Calculations on V2CuAl (P2_1/m, No. 11) with r2SCAN yield a g(EF) of 0.54 per eV per atom. Calculations on K5H4Br (R-3m, No. 166) with r2SCAN+rVV10 yield a number of electrons in occupied 3p states per K atom of 6.0, an occupied K 3p band center relative to the valence band maximum of -12.78 eV, a number of electrons in occupied 1s states per H atom of 1.6, an occupied H 1s band center relative to the valence band maximum of -0.24 eV, a number of electrons in occupied 4p states per Br atom of 5.8 and an occupied Br 4p band center relative to the valence band maximum of -1.71 eV. With r2SCAN+U, we obtain for Fr2Np2O7 (C2/m, No. 12) an average QTAIM charge of Fr of 0.91 e, an average QTAIM charge of Np of 2.84 e and an average QTAIM charge of O of -1.07 e. With r2SCAN, we obtain for MgHf3In4 (Pmna, No. 53) an unscreened intraband plasma energy of 2.46 eV, an unscreened plasma energy (minimum over polarisation directions) of 2.24 eV, an energy of the lowest plasmon mode of 13.25 eV, a solar absorptance at zero transmittance of 42 %, a visible light transmission (VLT) through a 10 nm film of 20 % and a hyperbolic bandwidth of 0.00 eV. With r2SCAN, we obtain for Sr2Ru3B5 (C2, No. 5) an average QTAIM charge of Sr of 1.36 e, an average QTAIM charge of Ru of -0.32 e and an average QTAIM charge of B of -0.35 e. With r2SCAN, we obtain for CrCoRuGa (F-43m) a number of electrons in occupied 3d states per Cr atom of 4.9, an EF-referenced center of mass of the occupied Cr 3d partial DOS of -2.18 eV, a number of electrons in occupied 3d states per Co atom of 7.8, an EF-referenced center of mass of the occupied Co 3d partial DOS of -2.13 eV, a number of electrons in occupied 4d states per Ru atom of 7.4 and an EF-referenced center of mass of the occupied Ru 4d partial DOS of -2.86 eV. Calculations on NaBaB5O9 (P2_1/c, No. 14) with r2SCAN shifted to the HSE06 gap yield a direct-transition absorption onset at α = 1 × 10⁴ cm⁻¹ of 7.11 eV, a theoretical onset–gap separation (E_onset − E_gap) of 0.37 eV, a direct-transition absorption onset at α = 10 × 10⁴ cm⁻¹ of 8.19 eV, an absorption coefficient at 589 nm from direct transitions of 0.00 per μm and a η_max of an ideal 0.5 μm thick solar cell (direct transitions only) of 0.0 %. Calculations on Na2TlTiBr6 (P1, No. 1) with r2SCAN+U+rVV10 yield an effective mass of holes at 23° to the bc-plane normal of 1.8 mₑ, a hole mass along an axis tilted 11° from [1−1−1] of 2.8 mₑ and a hole mass along an axis tilted 20° from [01−1] of 11 mₑ. With r2SCAN, we obtain for Ca2La3Mg3 (Immm, No. 71) a dNN(Ca–Mg) of 3.40 Å and a dNN(La–Mg) of 3.43 Å. Calculations on RbMgCoCl5 (C2/c, No. 15) with r2SCAN+U+rVV10 yield a heat of formation of -1.75 eV/atom. With r2SCAN, we obtain for Y3C2 (R-3c) a reflectance at 450 nm of 34 %, a reflectance at 550 nm of 39 %, a reflectance at 633 nm of 39 % and a reflectance at 650 nm of 39 %. Calculations on Ag3Pt3Te8 (R-3m, No. 166) with r2SCAN+rVV10 yield a ρλ along the worst axis of 29.8 ×10⁻¹⁶ Ω m².